Y3PAs2 (I4/mmm)
functional: GGA-PBEsol
density of states within about 0.4 eV of the Fermi level: 0.128 states/eV per atom
highest zone-centre vibration of the computed cell: 275.4 cm⁻¹

FeLaC2 (Cc)
functional: HSE
density of states within about 0.4 eV of the Fermi level: 0.240 states/eV per atom
spin polarisation near the Fermi level: -14.49 %
largest spin moment on one atom: 1.937 μB